[PBEsol on r2SCAN geometries] copper dialuminide (CuAl₂) in I4/mcm, vacancy-assisted Na migration, substitutional on the Al site, paired with an Al vacancy, chemical potentials limited by the elemental phases or spontaneous vacancy formation, competing compounds neglected (remark: the same calculation in r2SCAN missed its lab check; an upper bound; diffusion in real samples may be far faster): activation energy of diffusion with equilibrium vacancies, Cu-rich = 1.68 eV, activation energy of diffusion with equilibrium vacancies, Al-rich = 1.94 eV
[B2GP-PLYP-D3(BJ)//ωB97X-D3(BJ)] gas-phase dissociative ionization e⁻ + Si(OH)3(OMe) → Si(OH)3⁺ + OCH3 + 2 e⁻ (remark: not checked against measurements): minimum energy thermochemically required for the reaction at 0 K = 11.98 eV
[harmonic transition-state theory on r2SCAN+rVV10//rev-vdW-DF2] the reaction CH3CH(CH3)NC* → CH3CH(CH2)NC* + H* on Ni(111) (remark: the same calculation in rev-vdW-DF2 missed its lab check on barriers): log10(k_1/s⁻¹), forward step, T = 200 °C = 3.7, log10(k_1/s⁻¹), forward step, T = 300 °C = 5.2, log10(k_1/s⁻¹), forward step, T = 400 °C = 6.2, log10 of the site-normalized backward rate constant in s⁻¹ at unit coverages, 300 °C = 8.0
[RPBE-D3//r2SCAN+rVV10] OH adsorbed on hydroxylated anatase TiO2(001), with 4.7 terminal OH per nm², undissociated, 0.78 molecules/nm² (remark: not checked against measurements; the real surface's reconstruction is left out): electronic adsorption energy ΔE_ads, exothermic negative = -0.73 eV
[DD-r2SCAN] α-gallium(III) nitride, complex of Cd on the Ga site and a vacancy on the N sublattice, net spin moment: 1 μB for charge +1, 0 μB for charge 0 (remark: one charge is never the lowest (negative U); such values missed their lab check): reorganisation energy λ for q = +1, starting at the q = 0 equilibrium geometry = 0.73 eV, Huang–Rhys factor for lattice relaxation after the charge-state change 0 → +1, evaluated in charge state +1 = 32, effective vibrational energy ħΩ of the charge +1 state along the +1/0 configuration coordinate = 19 meV, reorganisation energy λ for q = 0, starting at the q = +1 equilibrium geometry = 0.88 eV, Huang–Rhys factor for lattice relaxation after the charge-state change +1 → 0, evaluated in charge state 0 = 33, effective vibrational energy ħΩ of the charge 0 state along the +1/0 configuration coordinate = 24 meV
[r2SCAN+rVV10] a-Si₃N₄ slab terminated by NH₂ (4.3 nm⁻²) and NH (4.3 nm⁻²), reaction N-H* + AlH3(NMe3) → N-AlH2(NMe3)* + H2 (AlH3(NMe3) = trihydrido(trimethylamine)aluminium), lateral cell area: 1.16 nm² (remark: one patch of a glass that a learned potential made; the slab has a lower form): H-H separation at the saddle point (bond formed in the reaction) = 1.05 Å, Al–N separation at the saddle point for the bond that forms = 2.02 Å, N–H separation at the saddle point for the bond that breaks = 1.32 Å, Al–H separation at the saddle point for the bond that breaks = 1.86 Å, lower bound on the magnitude of the imaginary vibrational frequency at the transition state = 1193 cm-1
[r2SCAN ΔSCF on r2SCAN+rVV10 geometries] hydroxyl-terminated hexagonal La₂O₃(0001) with a surface OH density of 10.0 nm⁻², C atom (in C6H18HfN3; bonded to 3 H and N; one of 6 alike) of the adsorbed product of the step O-H* + Hf(NMe2)4 → O-Hf(NMe2)3* + HNMe2, adsorbed at an areal density of 0.83/nm² (remark: its lab check passed, but had no case like this; one of several forms of this termination; the surface is metastable, as it has a lower form; the product may have lower forms; a little less sure, as it converged slowly): C 1s binding energy (referenced to the vacuum level of the adsorbate-free surface, calibrated to one measured line) = 288.93 eV
[PBEsol] Te-substituted Pca2₁ HfO₂, 3.12% of cation sites, σ = 0, Hf₃₁TeO₆₄ SQS (one configuration), homogeneous P reversal through P4_2/nmc (remark: not checked against measurements): activation barrier for ferroelectric switching = 84.5 meV per formula unit, energy difference between the reversed and initial states at fixed dopant positions = 0.1 meV per formula unit, half the switched polarization along c = 52.3 μC/cm2
[r2SCAN+rVV10] monolayer SnSe in the SnS structure, in a form with the polar displacement turned along the zigzag axis, on the polar form's lattice (remark: not checked against measurements): relative energy (polar phase set to zero) = 70.18 meV per 4-atom cell
[r2SCAN] skutterudite nickel triphosphide: cell length a = 7.797 Å; vs experiment: a = 7.819 Å (skutterudite)
[PBEsol on HSE06 geometries] elemental silicon-I, interstitial Ti, charge +1, spin 3/2, about Td symmetry, nucleus: Si with 4 Si at 2.35 to 2.42 Å and 1 Ti at 2.77 Å, 2.77 Å from the atom with the most spin, mean of 6 alike (remark: the isotropic part lacks core polarization): isotropic ²⁹Si hyperfine parameter A_iso = 0.09 MHz, ²⁹Si anisotropic hyperfine parameter b (with A∥ = a + 2b) = -3.03 MHz
[rev-vdW-DF2] one fluorine atom incorporated on the aluminum sublattice of NiAl at 2.1 Å below the Al/Ni-terminated (110) face, F displaced from the lattice site after relaxation (remark: this method missed its lab check on pure metals; metastable, as a structure with a displaced host atom lies over 1 eV lower): F-for-Al substitutional energy with μ(F) = E(HF, gas) − ½E(H₂, gas) and μ(Al) = E(solid Al) per atom = 3.62 eV, energy change on moving the impurity to this site from an equivalent site 4.2 Å below the surface = 0.19 eV
[B3LYP-D4/C-PCM] the second transition state in the aqueous cleavage of the Al-O bond of Al(OH)F(H2O)-OAl(OH)2(H2O) (a cluster model of Al2O3) by HF2⁻, 3 further explicit waters, etchant at 1 mol/L, a path on which the metal first binds the new group; at this point: Al-F forms: Al(central)–O(leaving) bond length = 1.865 Å, imaginary frequency magnitude = 132 cm-1, internuclear distance of the nascent Al–F bond = 2.592 Å, entering group–reaction centre–leaving group angle = 66 °
[RPBE-D3//r2SCAN+rVV10] ZnEt2 adsorbed on amorphous Al2O3 with 7.2 F per nm², undissociated, 0.45 molecules/nm² (remark: not checked against measurements; one small patch, and a learned potential made the glass; the surface is metastable, as it has a lower form; at best metastable, as a reacted form is lower in r2SCAN+rVV10; a bond of the surface opens): electronic adsorption energy ΔE_ads, exothermic negative = -0.93 eV
[HSE06 on r2SCAN geometries] Si (Fd-3m) substitutionally doped with 1.5×10²¹ cm⁻³ Ga (3.12 at.%), neutral dopants in a periodic supercell, undoped r2SCAN lattice parameters, without SOC (remark: not checked against measurements): ε_v − ε_F = 0.365 eV, conduction band edge energy measured from the Fermi level = 1.379 eV
[r2SCAN with semicore states] amorphous InGaO_x (In/Ga = 3/1), O atom (bonded to 3 In at 2.05 to 2.13 Å), pristine, quenched model 4 (remark: such values missed their lab check; a learned potential made the glass): ¹⁷O quadrupole coupling C_Q (eQV_zz/h) = 5.64 MHz